DFT results

Q: What does r2SCAN+rVV10 give for a free-standing (001) film of 6 cation layers cut from monoclinic (P21/c) Hf0.5Zr0.5O2 (Hf and Zr in alternate planes, 2×1 cell, bare, doped with 2 Y for Hf and 1 O vacancy per 53 Å² cell, dopants in the outermost cation layer at the face with the lower vacuum level before doping) (remark: not checked against measurements)?
A: The solution energy E_sol with respect to C-type Y₂O₃ and monoclinic HfO₂ is -0.226 eV per Y and the Δ(ΔE_vac) on doping (higher minus lower vacuum-level face of the undoped film) is 0.70 eV.